First-principles data

[PBEsol] Ti5VC5 [C2/m, no. 12]: G = 162 GPa, E-modulus = 397 GPa